{"compound": "Ag₉O₂F₁₄", "space_group": "#1", "method": "r²SCAN+rVV10", "net magnetic moment μ [Bohr magnetons per atom]": 0.04}
{"compound": "Al₃Au₆Sr₂", "space_group": "#167", "system": "Au-197 Mossbauer data", "method": "r²SCAN", "electric quadrupole splitting at the gold nucleus [mm/s]": 2.51, "principal EFG component V_zz at the Au site [×10²¹ V/m²]": 22.1, "η of the EFG at Au": 0.65}
{"compound": "wolframite-type scandium niobate", "space_group": "#13", "system": "Nb-on-Sc antisite", "method": "r²SCAN with HSE06 band edges", "zero-phonon line energy E_ZPL for capture of a hole by the defect with charge +1 [eV]": 3.96, "reorganisation energy λ for hole capture by a centre of charge +1 [eV]": 0.71, "avg. phonon energy (h⁺ capture at q = +1) [meV]": 87, "lower bound on the Huang–Rhys factor S for hole capture in charge state +1": 8.2, "classical barrier for nonradiative hole capture in charge state +1 [eV]": 3.74, "photoluminescence peak energy for radiative recombination of a valence-band hole with the defect in charge state +1 [eV]": 3.26}
{"compound": "ferroselite (iron diselenide)", "system": "holes", "method": "HSE06+SOC", "Seebeck coefficient S at T = 300 K and doping concentration 1e+18 cm⁻³ [μV/K]": 465, "Seebeck coefficient S at T = 300 K and doping concentration 1e+19 cm⁻³ [μV/K]": 271, "Seebeck coefficient S at T = 300 K and doping concentration 1e+20 cm⁻³ [μV/K]": 106, "Seebeck coefficient S at T = 300 K and doping concentration 1e+21 cm⁻³ [μV/K]": 29}